Simulation summary

crystal	space group	experiment	theory	result
KMo<sub>3</sub>S<sub>3</sub>	P6<sub>3</sub>/m, hexagonal	-	r²SCAN+rVV10	mass density 4.85 g cm⁻³; formation energy ΔE<sub>cp</sub> relative to the most competing phases -81 meV atom⁻¹; E<sub>coh</sub> 4.96 eV atom⁻¹
TiNbRu<sub>2</sub>	P4/mmm, tetragonal	-	DFT (r2SCAN)	mass density 9.42 g cm⁻³; E<sub>coh</sub> 6.45 eV atom⁻¹; D(E<sub>F</sub>) 0.853 per eV per atom
LiOs2Si2	I4/mmm	-	DFT (r2SCAN)	mass density 9.32 g cm⁻³; formation energy ΔE<sub>cp</sub> relative to the most competing phases 114 meV atom⁻¹; E<sub>coh</sub> 5.67 eV atom⁻¹; D(E<sub>F</sub>) 0.59 per eV per atom
MgIn<sub>2</sub>Te<sub>4</sub>	P-42m, tetragonal	MgIn2Te4 (β-Cu2HgI4 type, I-42m): density 5.39 g/cm³	r²SCAN+rVV10	mass density 5.16 g cm⁻³; formation energy ΔE<sub>cp</sub> relative to the most competing phases -7 meV atom⁻¹; E<sub>coh</sub> 3.05 eV atom⁻¹
Hf2TcH	I-4m2	-	DFT (PBEsol)	mass density 13.05 g cm⁻³; D(E<sub>F</sub>) 0.65 per eV per atom
PbThI<sub>6</sub>	R3, rhombohedral	-	rev-vdW-DF2	mass density 5.52 g cm⁻³
Li<sub>2</sub>CuSb	F-43m, cubic	-	r²SCAN+rVV10	mass density 5.36 g cm⁻³; E<sub>coh</sub> 3.01 eV atom⁻¹
NaHoIn<sub>6</sub>	P4/mmm, tetragonal	-	DFT (r2SCAN)	mass density 7.43 g cm⁻³; D(E<sub>F</sub>) 0.33 per eV per atom